Computed values

Q: What does PBEsol give for W at the grain boundary of a Σ7 (321)[-111] symmetric tilt bicrystal of fcc Cu (number of solute atoms per unit GB area = 1.05 nm⁻²) (remark: the same calculation in r2SCAN missed its lab check)?
A: The lowest segregation energy E_seg,min with respect to the most stable solute site in bulk Cu (negative if bound) is -0.54 eV.